HSE run on rhombohedral LaAlO3 (space group R-3c), (10-14) surface, ending in O over LaAlO, from the bulk band edges finished: ionization potential = 7.50 eV
HSE run on CaZr0.25V0.75O3 (space group No. 62), random mixed crystal finished: calculated band gap = 1.96 eV
HSE run on β-trisilicon tetranitride, complex of carbon incorporated on the nitrogen sublattice and an oxygen interstitial (C(N)–O(i)) finished: binding energy (positive if they attract) (C_N(+1) + O_i(+1) → C_N–O_i(+2)) = 2.59 eV, binding energy (positive if they attract) (C_N(+1) + O_i(0) → C_N–O_i(+1)) = 2.06 eV, binding energy (positive if they attract) (C_N(0) + O_i(0) → C_N–O_i(0)) = 1.90 eV, binding energy (positive if they attract) (C_N(-1) + O_i(0) → C_N–O_i(-1)) = 2.53 eV
r2SCAN+rVV10 with HSE06 band edges run on monoclinic boron disulfide (space group No. 14), vacancy on the sulfur sublattice (VS), 4e site, x = 0.39, y = 0.74, z = 0.78, in the growth limit that most favours the defect finished: formation energy with Fermi level at valence band top (charge 0) = 0.87 eV, formation energy with Fermi level at valence band top (charge -1) = 4.35 eV
r²SCAN run on (001) monoclinic yttrium monosilicide surface (space group No. 11), top layer Y, then Si finished: surface energy = 1.76 J/m²
r²SCAN run on HfO2 (space group Pca21), Sr on Hf's site next to Ta on Hf's site finished: transition level above valence band (-1/-2) = 4.25 eV
r2SCAN with HSE06 band edges run on orthorhombic LuBiO3 (space group No. 62), zirconium incorporated on the lutetium sublattice (ZrLu), defect formation energy minimized over growth conditions finished: formation energy with Fermi level in mid gap = 0.52 eV
HSE run on tetragonal magnesium boronitride (space group No. 123), oxygen incorporated on the nitrogen sublattice (ON), 1c position, (x, y, z) = (0.5, 0.5, 0) finished: transition level above valence band (+1/0) = 1.24 eV, transition level below conduction band (+1/0) = 0.02 eV